According to HSE06 on r2SCAN geometries, an O atom (bonded to 1 Ga and 2 Zn; 2.93 Å from the defect) at an O vacancy holding one H (charge +1; as H on metal; the missing O was bonded to 2 Ga and 1 Zn; nearest metals Zn at 1.9 Å, Ga at 2.0 Å, Ga at 3.1 Å, Zn at 3.3 Å and Zn at 3.5 Å) in amorphous Ga-Zn oxide (Ga:Zn = 1:1) (remark: such values missed their lab check; a learned potential made the glass) has a ¹⁷O C_Q of 5.73 MHz.
According to LAK on r2SCAN geometries, an O atom (bonded to 2 Ga and 1 Zn; 3.63 Å from the defect) at interstitial H (charge -1; as a hydroxyl; nearest metals Zn at 2.3 Å, Zn at 2.4 Å, Zn at 2.4 Å, Zn at 2.7 Å and Ga at 2.9 Å) in amorphous Ga-Zn mixed oxide with a molar Ga-to-Zn ratio of 1:2 (remark: such values missed their lab check; a learned potential made the glass; it may ionize in a larger cell; metals trap two of the electrons, and in HSE06 such forms are almost never as stable as charge +1; includes a lasting rearrangement of the glass) has a ¹⁷O C_Q of 4.81 MHz.
At the DFT-r2SCAN level, an O atom (bonded to 2 Ga and 1 Zn; 3.56 Å from the defect) at an O vacancy holding one H (charge +1; as H on metal; the missing O was bonded to 3 Ga; nearest metals Ga at 1.8 Å, Ga at 1.8 Å, Ga at 3.3 Å, Ga at 3.4 Å and Ga at 3.4 Å) in a-InGaZnO (In:Ga:Zn = 1:3:2) (remark: such values missed their lab check; a learned potential made the glass) shows a ¹⁷O C_Q of 4.08 MHz and an asymmetry parameter of the nuclear quadrupole interaction of 0.63.
According to LAK on r2SCAN geometries, an O atom (bonded to 3 In; 3.22 Å from the defect) at an O vacancy holding one H (charge +1; as H on metal; the missing O was bonded to 3 In and 1 Zn; nearest metals Zn at 1.8 Å, In at 2.2 Å, In at 2.3 Å, In at 2.8 Å and In at 2.9 Å) in amorphous In-Zn mixed oxide with a molar In-to-Zn ratio of 1:1 (remark: such values missed their lab check; a learned potential made the glass) has a ¹⁷O C_Q of 4.05 MHz.
At the HSE06 on r2SCAN geometries level, an O atom (neighbours Ga at 1.79 Å (which has 4 O), Zn at 1.94 Å (4 O), Ga at 2.00 Å (4 O); 2.64 Å from the defect) at interstitial H (charge -1; as H on metal; nearest metals Ga at 1.6 Å, Ga at 2.7 Å, Zn at 2.7 Å, Zn at 3.0 Å and Zn at 3.3 Å) in amorphous In-Ga-Zn oxide (In:Ga:Zn = 1:2:1) (remark: such values missed their lab check; a learned potential made the glass; usually not the lowest form at this charge) shows a ¹⁷O C_Q of 5.41 MHz and an asymmetry parameter of the nuclear quadrupole interaction of 0.71.
At the DFT-r2SCAN level, an O atom (bonded to 2 In and 2 Ga; to 1 In and 2 Ga without the defect; 3.24 Å from the defect) at an O vacancy (charge 0; the missing O was bonded to 2 In and 1 Ga; nearest metals Ga at 1.6 Å, In at 1.7 Å, In at 2.7 Å, In at 2.9 Å and Ga at 3.4 Å) in amorphous In-Ga oxide (In:Ga = 1:2) (remark: such values missed their lab check; a learned potential made the glass; the sign means little, as η is near 1) shows a ¹⁷O C_Q of -3.03 MHz and an asymmetry parameter of the nuclear quadrupole interaction of 0.90.
According to LAK on r2SCAN geometries, an O atom (bonded to 3 In and 1 Zn; 2.95 Å from the defect) at an O vacancy holding one H (charge -1; as H on metal; the missing O was bonded to 1 In and 2 Ga; nearest metals Ga at 1.6 Å, In at 1.7 Å, Ga at 2.1 Å, In at 3.5 Å and In at 3.6 Å) in a-InGaZnO (In:Ga:Zn = 4:1:1) (remark: such values missed their lab check; a learned potential made the glass; it may ionize in a larger cell; metals trap two of the electrons, and in HSE06 such forms are almost never as stable as charge +1) has a ¹⁷O C_Q of 2.57 MHz.
At the LAK on r2SCAN geometries level, an O atom (bonded to 2 In and 1 Ga; 2.45 Å from the defect) at interstitial H (charge -1; as a hydroxyl; nearest metals Ga at 2.6 Å, In at 2.7 Å, In at 2.7 Å, In at 2.8 Å and Ga at 3.0 Å) in amorphous In-Ga mixed oxide with a molar In-to-Ga ratio of 2:1 (remark: such values missed their lab check; a learned potential made the glass; it may ionize in a larger cell; metals trap two of the electrons, and in HSE06 such forms are almost never as stable as charge +1) shows a ¹⁷O C_Q of 4.44 MHz.
At the HSE06 on r2SCAN geometries level, an O atom (bonded to 2 In and 1 Ga at 1.85 to 2.19 Å) in amorphous In-Ga-Zn oxide (In:Ga:Zn = 3:1:1) (defect-free, quenched sample 5) (remark: such values missed their lab check; a learned potential made the glass) shows a ¹⁷O C_Q of 5.57 MHz.
According to DFT-r2SCAN, an O atom (bonded to 3 In and 1 Ga; 3.81 Å from the defect) at an O vacancy with one H 2.7 Å away (charge -1; as H on metal; the missing O was bonded to 1 In and 3 Zn; the metals nearest to the vacant site are In at 1.4 Å, Zn at 2.2 Å, Zn at 2.4 Å, Zn at 3.0 Å and In at 3.2 Å) in InGaZnO₄ with an amorphous structure (remark: such values missed their lab check; a learned potential made the glass; metals trap two of the electrons, and in HSE06 such forms are almost never as stable as charge +1; includes a lasting rearrangement of the glass) has a ¹⁷O C_Q of -1.55 MHz and an asymmetry parameter of the nuclear quadrupole interaction of 0.88.
At the DFT-r2SCAN level, an O atom (bonded to 2 Ga and 1 Zn; 3.44 Å from the defect) at an O vacancy (charge +2; the missing O was bonded to 2 Ga and 1 Zn; nearest metals Ga at 2.0 Å, Ga at 2.1 Å, Zn at 2.5 Å, Ga at 3.6 Å and Zn at 3.7 Å) in amorphous Ga-Zn mixed oxide with a molar Ga-to-Zn ratio of 5:1 (remark: such values missed their lab check; a learned potential made the glass) shows a ¹⁷O C_Q of 5.63 MHz and an asymmetry parameter of the nuclear quadrupole interaction of 0.29.
According to HSE06 on r2SCAN geometries, an O atom (bonded to 2 In and 1 Ga; 3.14 Å from the defect) at an O vacancy (charge +2; the missing O was bonded to 3 In; nearest metals In at 2.4 Å, In at 2.6 Å, In at 2.8 Å, In at 2.8 Å and Ga at 2.9 Å) in amorphous In-Ga oxide (In:Ga = 3:1) (remark: such values missed their lab check; a learned potential made the glass) has a ¹⁷O C_Q of 6.54 MHz.
According to LAK on r2SCAN geometries, an O atom (bonded to 4 Zn; 3.47 Å from the defect) at an O vacancy (charge 0; the missing O was bonded to 1 In and 2 Zn; nearest metals Zn at 1.6 Å, Zn at 1.7 Å, In at 1.8 Å, Zn at 2.8 Å and In at 3.0 Å) in a-InGaZnO (In:Ga:Zn = 1:1:4) (remark: such values missed their lab check; a learned potential made the glass) has a ¹⁷O C_Q of -0.97 MHz.
According to DFT-r2SCAN, an O atom (bonded to 3 In; 3.13 Å from the defect) at interstitial H (charge -1; as a hydroxyl; nearest metals Ga at 2.5 Å, In at 2.7 Å, In at 2.9 Å, In at 2.9 Å and In at 2.9 Å) in amorphous In-Ga-Zn oxide (In:Ga:Zn = 10:1:1) (remark: such values missed their lab check; a learned potential made the glass; metals trap two of the electrons, and in HSE06 such forms are almost never as stable as charge +1) has a ¹⁷O C_Q of 4.69 MHz and an asymmetry parameter of the nuclear quadrupole interaction of 0.19.
According to HSE06 on r2SCAN geometries, an O atom (bonded to 2 In and 1 Ga; 2.77 Å from the defect) at an O vacancy with one H 2.1 Å away (charge -1; as H on metal; the missing O was bonded to 1 In and 2 Ga; the metals nearest to the vacant site are Ga at 1.4 Å, In at 1.7 Å, Ga at 2.5 Å, Ga at 3.4 Å and Ga at 3.4 Å) in amorphous In-Ga mixed oxide with a molar In-to-Ga ratio of 1:1 (remark: such values missed their lab check; a learned potential made the glass; the structure isn't a minimum in HSE06; metals trap two of the electrons, and in HSE06 such forms are almost never as stable as charge +1) has a ¹⁷O C_Q of 6.62 MHz.
At the LAK on r2SCAN geometries level, an O atom (bonded to 1 In, 1 Ga and 1 Zn; 3.21 Å from the defect) at an O vacancy holding one H (charge -1; as H on metal; the missing O was bonded to 1 Ga and 3 Zn; nearest metals Ga at 1.8 Å, Zn at 1.9 Å, Zn at 2.5 Å, Zn at 2.9 Å and Zn at 3.3 Å) in a-InGaZnO (In:Ga:Zn = 2:1:3) (remark: such values missed their lab check; a learned potential made the glass; it may ionize in a larger cell; metals trap two of the electrons, and in HSE06 such forms are almost never as stable as charge +1) shows a ¹⁷O C_Q of 4.76 MHz.
At the HSE06 on r2SCAN geometries level, an O atom (bonded to 2 Ga and 1 Zn; 3.45 Å from the defect) at interstitial H (charge +1; as a hydroxyl; nearest metals Ga at 2.6 Å, In at 2.7 Å, In at 2.7 Å, Zn at 3.2 Å and Ga at 3.2 Å) in a-InGaZnO (In:Ga:Zn = 2:3:1) (remark: such values missed their lab check; a learned potential made the glass; includes a lasting rearrangement of the glass) shows a ¹⁷O C_Q of 5.95 MHz.
According to LAK on r2SCAN geometries, an O atom (bonded to 4 In; 3.63 Å from the defect) at an O vacancy (charge 0; the missing O was bonded to 4 In; nearest metals In at 1.4 Å, In at 2.0 Å, In at 2.4 Å, In at 2.8 Å and Zn at 3.7 Å) in amorphous In-Zn mixed oxide with a molar In-to-Zn ratio of 2:1 (remark: such values missed their lab check; a learned potential made the glass) has a ¹⁷O C_Q of 2.15 MHz.
At the LAK on r2SCAN geometries level, an O atom (bonded to 2 In, 1 Ga and 1 Zn; 2.72 Å from the defect) at interstitial H (charge -1; as H on metal; nearest metals In at 1.9 Å, In at 2.1 Å, Ga at 2.8 Å, In at 3.0 Å and Ga at 3.0 Å) in a-InGaZnO (In:Ga:Zn = 1:4:1) (remark: such values missed their lab check; a learned potential made the glass; usually not the lowest form at this charge; the sign means little, as η is near 1) shows a ¹⁷O C_Q of -2.50 MHz.
According to DFT-r2SCAN, an O atom (bonded to 4 In at 2.10 to 2.33 Å) in amorphous In-Zn mixed oxide with a molar In-to-Zn ratio of 5:1 (defect-free, quenched sample 4) (remark: such values missed their lab check; a learned potential made the glass) has a ¹⁷O C_Q of 1.67 MHz and an asymmetry parameter of the nuclear quadrupole interaction of 0.74.
At the DFT-r2SCAN level, an O atom (bonded to 1 In, 1 Ga and 1 Zn; 3.03 Å from the defect) at an O vacancy holding one H (charge +1; as H on metal; the missing O was bonded to 2 In and 2 Zn; nearest metals Zn at 2.0 Å, In at 2.1 Å, In at 2.1 Å, Ga at 3.7 Å and Ga at 3.7 Å) in amorphous In-Ga-Zn oxide (In:Ga:Zn = 5:1:6) (remark: such values missed their lab check; a learned potential made the glass; includes a lasting rearrangement of the glass) shows a ¹⁷O C_Q of 3.40 MHz and an asymmetry parameter of the nuclear quadrupole interaction of 0.68.
According to DFT-r2SCAN, an O atom (bonded to 1 In and 2 Ga at 1.88 to 2.17 Å) in amorphous In-Ga mixed oxide with a molar In-to-Ga ratio of 1:5 (defect-free, quenched sample 8) (remark: such values missed their lab check; a learned potential made the glass; the sign means little, as η is near 1) has a ¹⁷O C_Q of -3.00 MHz and an asymmetry parameter of the nuclear quadrupole interaction of 0.94.
According to LAK on r2SCAN geometries, an O atom (of a hydroxyl; neighbours Ga at 1.92 Å (which has 4 O), Zn at 2.21 Å (3 O), In at 2.23 Å (6 O); H at 1.007 Å; 1.01 Å from the defect) at interstitial H (charge -1; as a hydroxyl; nearest metals Ga at 2.3 Å, Zn at 2.6 Å, In at 2.7 Å, Ga at 2.8 Å and In at 2.8 Å) in a-InGaZnO (In:Ga:Zn = 3:1:2) (remark: such values missed their lab check; a learned potential made the glass; it may ionize in a larger cell; metals trap two of the electrons, and in HSE06 such forms are almost never as stable as charge +1; the sign means little, as η is near 1) has a ¹⁷O C_Q of -4.08 MHz and an asymmetry parameter of the nuclear quadrupole interaction of 0.93.
According to DFT-r2SCAN, an O atom (bonded to 1 In, 1 Ga and 1 Zn; 2.86 Å from the defect) at an O vacancy (charge 0; the missing O was bonded to 3 In; nearest metals In at 1.7 Å, In at 2.0 Å, In at 2.3 Å, Ga at 3.0 Å and Ga at 3.5 Å) in a-InGaZnO (In:Ga:Zn = 3:2:1) (remark: such values missed their lab check; a learned potential made the glass) has a ¹⁷O C_Q of 3.22 MHz and an asymmetry parameter of the nuclear quadrupole interaction of 0.73.
According to HSE06 on r2SCAN geometries, an O atom (bonded to 1 Ga and 3 Zn; 3.20 Å from the defect) at interstitial H (charge -1; as a hydroxyl; nearest metals Zn at 2.5 Å, Zn at 2.6 Å, Zn at 2.7 Å, Zn at 2.8 Å and Zn at 2.9 Å) in amorphous Ga-Zn mixed oxide with a molar Ga-to-Zn ratio of 1:5 (remark: such values missed their lab check; a learned potential made the glass; metals trap two of the electrons, and in HSE06 such forms are almost never as stable as charge +1; includes a lasting rearrangement of the glass) has a ¹⁷O C_Q of -3.51 MHz.
According to LAK on r2SCAN geometries, an O atom (bonded to 1 In and 3 Zn; 2.96 Å from the defect) at an O vacancy holding one H (charge -1; as H on metal; the missing O was bonded to 2 In and 2 Zn; nearest metals Zn at 1.8 Å, Zn at 2.0 Å, In at 2.3 Å, In at 2.7 Å and Zn at 3.4 Å) in amorphous In-Zn oxide (In:Zn = 1:5) (remark: such values missed their lab check; a learned potential made the glass; it may ionize in a larger cell; metals trap two of the electrons, and in HSE06 such forms are almost never as stable as charge +1) has a ¹⁷O C_Q of -2.93 MHz.
At the DFT-r2SCAN level, an O atom (bonded to 2 Ga and 1 Zn; to 2 Ga and 2 Zn without the defect; 3.75 Å from the defect) at an O vacancy holding one H (charge -1; as H on metal; the missing O was bonded to 2 Ga and 1 Zn; nearest metals Ga at 1.7 Å, Zn at 2.0 Å, Ga at 2.5 Å, Zn at 3.0 Å and Ga at 3.1 Å) in amorphous Ga-Zn mixed oxide with a molar Ga-to-Zn ratio of 2:1 (remark: such values missed their lab check; a learned potential made the glass; metals trap two of the electrons) shows a ¹⁷O C_Q of 3.58 MHz and an asymmetry parameter of the nuclear quadrupole interaction of 0.58.
According to LAK on r2SCAN geometries, an O atom (bonded to 2 In and 2 Zn; 2.58 Å from the defect) at an O vacancy with one H 2.3 Å away (charge -1; as H on metal; the missing O was bonded to 1 Ga and 3 Zn; the metals nearest to the vacant site are Ga at 1.5 Å, Zn at 1.7 Å, Zn at 1.7 Å, Zn at 2.6 Å and In at 3.4 Å) in amorphous In-Ga-Zn oxide (In:Ga:Zn = 1:3:6) (remark: such values missed their lab check; a learned potential made the glass; metals trap two of the electrons, and in HSE06 such forms are almost never as stable as charge +1) has a ¹⁷O C_Q of -1.45 MHz.
At the DFT-r2SCAN level, an O atom (bonded to 2 In and 1 Zn; 3.46 Å from the defect) at interstitial H (charge -1; as a hydroxyl; nearest metals In at 2.5 Å, Zn at 2.5 Å, Zn at 2.6 Å, Zn at 2.6 Å and Zn at 2.7 Å) in amorphous In-Zn mixed oxide with a molar In-to-Zn ratio of 1:3 (remark: such values missed their lab check; a learned potential made the glass; it may ionize in a larger cell; metals trap two of the electrons, and in HSE06 such forms are almost never as stable as charge +1; includes a lasting rearrangement of the glass) shows a ¹⁷O C_Q of 4.64 MHz and an asymmetry parameter of the nuclear quadrupole interaction of 0.11.